First-principles data

compound	space group	case	theory	remark	result
V atom inserted into amorphous Ta50N32O18	-	relaxed from the largest voids, mean over sites	r²SCAN	this method missed its lab check; a learned potential made the glass; an estimate, as the glass settled further at some sites; other atoms move most in some hops; some hops don't start from their lowest state; single hops understate the barrier to diffusion	saddle-point solution energy of the lowest-barrier hop vs. bulk V 0.78 eV
cubic CaF2	-	Ca-site La complexed with a H interstitial (La_Ca–H_i), charge 0, atom: F with 3 Ca at 2.26 to 2.39 Å and 1 La at 2.40 Å, 2.4 Å from the defect	HSE06 ΔSCF on r2SCAN geometries	such values missed their lab check, which had only other elements	F 1s core-level shift (CLS) referenced to the ideal bulk crystal 0.24 eV
EtSH adsorbed on hydroxylated α-Al2O3(1-102), with 4.1 terminal OH and 4.1 bridging OH per nm²	-	coverage 0.82 per nm², reacted: split into C2H5S (on Al) and H (on O), 1 S-H bond opened	HSE06-D3//r2SCAN+rVV10	not checked against measurements; other products may be lower	adsorption energy with surface reaction, referenced to the gas-phase molecule (exothermic negative) -1.36 eV
amorphous SiOₓ with x = 1.5 (modelled as Si44O66)	-	one N2 molecule, at one cell's bottleneck, in a ring of 6 Si and 6 O atoms, centred 2.18 Å from the nearest atom of the undisturbed glass, closest contact N to O 2.58 Å	PBE0-D3(BJ) on r2SCAN+rVV10 geometries	not checked against measurements; the glass is a bond-switching model	permeation activation energy EP (maximum along the most favorable pathway through the glass, measured from the free gas) 1.04 eV; diffusion activation energy ED (maximum along the most favourable pathway through the glass, measured from the most stable site) 1.26 eV
the reaction Al(CH3)3* + CuI* → Al(CH3)3I* + Cu* on Al/Cu-terminated η2-CuAl(001) (axes b < c < a)	-	-	rev-vdW-DF2	further bonds break past the saddle	Cu-I bond length in the transition state (breaking bond) 4.05 angstrom; Al-I bond length in the transition state (forming bond) 3.05 angstrom; magnitude of the imaginary frequency at the transition state in the rigid-slab approximation 58 cm-1; net adsorbate charge at the transition state from Bader analysis -1.70 e; ΔE_ZPE‡ for the forward reaction 0.02 eV
gallium zinc oxide (amorphous, 1 Ga per 5 Zn)	-	Ga atom (bonded to 4 O; 3.79 Å from the defect) at an O vacancy holding one H (charge +1; as H on metal; the missing O was bonded to 1 Ga and 3 Zn; nearest metals Ga at 1.7 Å, Zn at 2.0 Å, Zn at 2.3 Å, Zn at 2.4 Å and Zn at 3.4 Å)	LAK on r2SCAN geometries	such values missed their lab check; a learned potential made the glass	⁷¹Ga quadrupolar coupling constant C_Q 15.5 MHz
a-MgAl2O4	-	one Ne atom, at one cell's bottleneck, in a ring of 2 Al, 2 Mg and 4 O atoms, centred 1.86 Å from the nearest atom of the undisturbed glass, closest contact Ne to Al 2.13 Å	rev-vdW-DF2 on r2SCAN+rVV10 geometries	not checked against measurements; a learned potential made the glass	permeation activation energy EP (maximum along the most favorable pathway through the glass, measured from the free gas) 2.41 eV; diffusion activation energy ED (maximum along the most favourable pathway through the glass, measured from the most stable site) 2.22 eV
indium gallium oxide (amorphous, 1 In per 5 Ga)	-	O atom (of a hydroxyl; neighbours Ga at 1.88 Å (which has 4 O), In at 2.14 Å (6 O); H at 0.973 Å; 0.97 Å from the defect) at interstitial H (charge +1; as a hydroxyl; nearest metals Ga at 2.4 Å, Ga at 2.6 Å, In at 2.7 Å, Ga at 2.9 Å and Ga at 3.6 Å), 1 eV broadening, energy scale calibrated to ZnO's measured peak	r2SCAN with a full core hole	not checked against measurements; a learned potential made the glass	absolute height of the 1st of 2 peaks in the oxygen K-edge absorption spectrum 1.80 Mb; O K-edge XANES peak height (absolute cross section, 2nd of 2 peaks) 0.90 Mb
InAl3As4	P-43m, #215	Al-site C (CAl), an ordered alloy	DD-RSH-CAM	this method missed its lab check on levels	zero-phonon line for hole capture in charge state 0 1.36 eV; relaxation energy E_rel (hole capture, initial charge 0) 0.20 eV; avg. phonon energy (h⁺ capture at q = 0) 31 meV; S (Huang–Rhys, lower bound) for h⁺ capture at q = 0 6.4; classical barrier ΔEb for non-radiative hole capture in the 0 charge state 1.70 eV; photoluminescence peak energy for radiative recombination of a valence-band hole with the defect in charge state 0 1.16 eV
the product complex of the gas-phase protolysis TaH(CH3O)4 + H2 → TaH2(CH3O)3 + CH3OH	-	singlet	r2SCAN-D4//ωB97X-D3(BJ)	not checked against measurements	enthalpy at 298 K with respect to the infinitely separated reactants 94.0 kJ mol⁻¹
a Si dangling bond (backed by three O) near the interface of SiO2 on Si(001) (model 4)	-	3.3 Å into the amorphous SiO2 from interface 1, total charge 0, reaction: Si• + HF → Si-F + H	HSE	one path at one site in one model; the released atom ends up bonded, not free; the reactants have a lower arrangement; not checked against measurements	ΔEIS vs. DB⁰ + HF(g) 0.08 eV
amorphous In-Ga-Zn oxide (In:Ga:Zn = 2:1:1)	-	Ga atom (bonded to 4 O; 3.97 Å from the defect) at interstitial H (charge +1; as a hydroxyl; nearest metals Ga at 2.3 Å, In at 2.6 Å, In at 2.8 Å, Ga at 3.1 Å and In at 3.2 Å)	LAK on r2SCAN geometries	such values missed their lab check; a learned potential made the glass; includes a lasting rearrangement of the glass	⁷¹Ga quadrupolar coupling constant C_Q 21.7 MHz
the reaction Si2H6* → 2 SiH3* on Rh(211) precovered with 1.7 acac per nm²	-	1.78 nm² cell, acac: acetylacetonate	rev-vdW-DF2	not checked against measurements; it may split as it lands; an adsorbed state may be short-lived	ΔE_rxn (species adsorbed separately) -4.54 eV
amorphous Ga2O3	-	O atom (neighbours Ga at 1.84 Å (which has 4 O), Ga at 1.90 Å (5 O), Ga at 2.01 Å (5 O)), defect-free, quenched sample 7	LAK ΔSCF on r2SCAN geometries	not checked against measurements; a learned potential made the glass	O 1s core-level binding energy shift relative to the O average in the defect-free film -0.75 eV
elementary step CoCl2* + SiCl3* → CoCl* + SiCl4* on Co/Si-terminated CoSi2(110)	-	-	harmonic transition-state theory on rev-vdW-DF2	this method missed its lab check on barriers; the saddle is only one stage's, and another may be higher; a much lower path may exist; DFT didn't follow the whole path	log10 of the forward reaction rate per site in s⁻¹ at unit coverages and 200 °C -9.5; log10 of the forward reaction rate per site in s⁻¹ at unit coverages and 300 °C -5.5; log10 of the forward reaction rate per site in s⁻¹ at unit coverages and 400 °C -2.7; log10 of the backward rate constant in site⁻¹ s⁻¹ at 300 °C and unit coverages -5.1
β-Si3N4(10-10) with 4.5 NH2 and 4.5 NH per nm²	-	band of the N-H stretch of hydrogen-bonded NH2 bonded to Hf and Si (one mode per cell) at the reacting site after the step N-H* + Hf(NMe2)4 → N-Hf(NMe2)3* + HNMe2, 1.3 nm² cell	r2SCAN+rVV10	not checked against measurements; the product may have lower forms	infrared intensity per cell for polarization perpendicular to the surface 1.4 km/mol
added nitrogen atom in amorphous TiN	-	mean over cells, no tunneling	RPBE + harmonic transition-state theory on rescaled r2SCAN geometries and vibrations	not checked against measurements; a most stable site has a host atom moved to another place, and a lower one may have been missed; exchange with the host's own atoms wasn't searched, and may be easier; for H in metallic glasses such barriers are mostly above the measured ones; a learned potential made the glass; may be off by several orders of magnitude	lg(D/(m²·s⁻¹)) at 25 °C -61.5; lg(D/(m²·s⁻¹)) at 100 °C -50.5; lg(D/(m²·s⁻¹)) at 400 °C -30.8
wurtzite AlN	P63mc, #186	Al-site Zr complexed with Al-site Zr (ZrAl–ZrAl), charge -1, spin 1/2, about Cs symmetry, nucleus: Al with 4 N at 1.87 to 1.89 Å, 2.82 Å from the atom with the most spin, mean of 2 alike	HSE	-	²⁷Al CQ -3.39 MHz; quadrupole asymmetry parameter 0.34; spin-up minus spin-down electron count in the atom's Voronoi cell 0.047 electrons; PAW-sphere p spin population of the atom 0.002 electrons; d-orbital spin population in the atom's PAW sphere 0.009 electrons
(In, F) co-substituted perovskite SrZrO3 (1 In on Zr sites and 1 F on O sites per 8 formula units)	-	lowest arrangement found, stress-free, space group P1	DD-PBE0 on r2SCAN+rVV10 geometries	not checked against measurements	calculated bandgap energy 5.6 eV
amorphous In-Ga-Zn oxide (In:Ga:Zn = 5:1:3)	-	Zn atom (neighbours O at 1.97, 2.04, 2.07 and 2.16 Å; H at 1.73 Å; nearest metal In at 2.99 Å; 1.52 Å from the defect) at an O vacancy holding one H (charge -1; as H on metal; the missing O was bonded to 1 In, 1 Ga and 1 Zn; nearest metals Zn at 1.5 Å, In at 2.1 Å, Ga at 2.5 Å, Zn at 3.3 Å and Zn at 3.4 Å)	HSE06 on r2SCAN geometries	such values missed their lab check; a learned potential made the glass; it may ionize in a larger cell; metals trap two of the electrons, and in HSE06 such forms are almost never as stable as charge +1	⁶⁷Zn quadrupolar coupling constant C_Q 16.4 MHz; η (EFG) 0.35
pristine (111) facet of Ag	-	ordered monolayer of the alkyne C14H26 (R-C≡CH → RCC* + ½ H2, R = dodecyl), 3.97 molecules per nm², 2 per cell	optB88-vdW on rev-vdW-DF2 geometries	this kind of calculation missed its lab check; such changes were mostly too negative; noisy by about 0.05 eV	work function difference (coated minus uncoated) -1.33 eV
HfO2	Pca21, #29	Hf-site La complexed with Hf-site Ta (LaHf–TaHf), charge -3, spin 1/2, about C1 symmetry, nucleus: Hf with 7 O at 2.07 to 2.50 Å, 3.05 Å from the atom with the most spin	PBEsol on HSE06 geometries	the electron may be partly the host's own	spin-up minus spin-down electron count in the atom's Voronoi cell 0.120 electrons
isolated slab with 6 metal-atom layers built from bulk ferroelectric Pca21 Hf0.5Zr0.5O2 in the (100) orientation	-	polar axis c, Hf and Zr in alternate planes, 1×2 cell, bare, doped with 2 In for Hf and 1 O vacancy per 51 Å² cell, dopants in the middle layers	LDA on r2SCAN+rVV10 geometries	not checked against measurements; the doped film is only metastable; includes a rearrangement of a face	E_sol per In (bixbyite In2O3 → monoclinic HfO2) 0.739 eV per In
amorphous Ga-Zn oxide (Ga:Zn = 1:2)	-	O atom (bonded to 4 Zn at 1.94 to 2.10 Å), defect-free, quenched sample 3	r2SCAN with semicore states	such values missed their lab check; a learned potential made the glass	¹⁷O C_Q -2.01 MHz
GaN(10-10), with one NH2 on each top Ga and one H on each top N	-	reaction N-GaMe2* + N2H4 → N-GaMe(NHNH2)* + CH4 (co-reactant's ligand exchange; following N-H* + GaMe3 → N-GaMe2* + CH4; the grafted Ga is bonded to one N and one NH2 of the surface), 0.99 nm² cell	HSE06-D3(BJ)//r2SCAN+rVV10	r2SCAN+rVV10 missed its lab check on barriers	E(TS) − E(adsorbed reactants) 2.02 eV; TS energy relative to isolated reactants 1.39 eV; E(TS) − E(adsorbed products) 2.32 eV; overall kinetic barrier (largest E_later − E_earlier over all pairs of states, counting desorption) 2.02 eV
baddeleyite (ZrO2)	-	Zr-site In (InZr), charge 0, spin 1/2, about C1 symmetry	DD-PBE0 on HSE06 geometries	a lower, rearranged state exists	summed spin population Σρ(In) 0.00 electrons; summed spin population Σρ(O) 1.03 electrons; summed spin population Σρ(Zr) -0.03 electrons
amorphous Ga-Zn oxide (Ga:Zn = 5:1)	-	O atom (neighbours Ga at 1.80 Å (which has 4 O), Zn at 1.92 Å (4 O), Ga at 1.93 Å (5 O)), defect-free, quenched sample 6, 1 eV broadening, energy scale calibrated to ZnO's measured peak	LAK with a full core hole on r2SCAN geometries	not checked against measurements; a learned potential made the glass	absolute height of the 1st of 3 peaks in the oxygen K-edge absorption spectrum 1.01 Mb; O K-edge XANES peak height (absolute cross section, 2nd of 3 peaks) 0.94 Mb; oxygen K-edge X-ray absorption cross section at peak 3 of 3 0.52 Mb
the gas-phase oxidative addition RhH(CO)3 + SiHCl3 → RhH2(SiCl3)(CO)3	-	-	transition-state theory with Eckart tunneling on ωB97M-V//ωB97X-D3(BJ)	this method missed its lab check on rates; overstated, as the saddle lies below the reactants; may be far slower at low pressure	high-pressure-limit log₁₀(reaction efficiency per collision) at 100 °C -4.5; high-pressure-limit log₁₀(reaction efficiency per collision) at 200 °C -4.9; high-pressure-limit log₁₀(reaction efficiency per collision) at 300 °C -5.1; high-pressure-limit log₁₀(reaction efficiency per collision) at 400 °C -5.3
Si-Si bond cleavage in SiH2(SiH3)-SiH3 (a cluster model of silicon) by HF2⁻ in aqueous solution	-	6 further explicit waters, etchant at 1 mol/L, associative path	ωB97M-V/SMD//B3LYP-D4	this method missed its lab check	electronic complexation energy (reactant complex minus separated reactants) -10.4 kJ mol⁻¹; ΔE_elec of TS1 (Si-F formation) vs. separated reactants 30.4 kJ mol⁻¹; electronic energy of adduct IM1 with respect to the separated reactants 23.3 kJ mol⁻¹; electronic energy of the second intermediate (bond cleaved, new group on the central atom) relative to the separated reactants 59.0 kJ mol⁻¹; electronic energy of INT3 with respect to the isolated reactants, scissile bond broken and a new group attached to the central atom 48.3 kJ mol⁻¹; TS4 (2-fold H transfer) ΔEel vs. infinitely separated reactants 57.4 kJ mol⁻¹
Cd(OH)(H2O)2–SeH + H3O⁺(aq) (Cd–Se acid hydrolysis, CdSe cluster model)	-	3 further explicit waters, etchant at 1 mol/L, hydrolysis	r2SCAN-D4/SMD//B3LYP-D4	this method missed its lab check; a structure keeps a stray imaginary mode; includes the metal's uptake of water; the metal may hold too few waters	Gibbs energy of the transition state relative to the separated reactants (2 Cd-O bonds form and Cd-Se breaks, 25 °C) -3.7 kJ/mol
(La, Sc) co-substituted perovskite CaTiO3 (1 La on Ca sites and 1 Sc on Ti sites per 8 formula units)	-	one quasi-random cell, stress-free, space group P1	r2SCAN+rVV10	not checked against measurements	average bond length at the Ca sites 2.472 angstrom; minimum Ca bond distance d_min 2.274 angstrom; effective coordination number (ECN) of calcium 7.5; greatest distance of any Ca atom from its ideal site 0.26 angstrom; average bond length at the La sites 2.528 angstrom; minimum La bond distance d_min 2.387 angstrom
indium gallium oxide (amorphous, 1 In per 1 Ga)	-	H atom (of a hydroxyl; nearest O at 0.989 and 2.60 Å; its O has Ga at 1.91 Å (which has 5 O), Ga at 1.99 Å (5 O)) at interstitial H (charge -1; as a hydroxyl; nearest metals In at 2.4 Å, Ga at 2.4 Å, Ga at 2.5 Å, Ga at 2.8 Å and Ga at 3.1 Å)	r²SCAN	such values missed their lab check, which had only other elements; a learned potential made the glass; it may ionize in a larger cell; metals trap two of the electrons, and in HSE06 such forms are almost never as stable as charge +1	nuclear quadrupole coupling constant C_Q of ²H 0.240 MHz; η (EFG) 0.01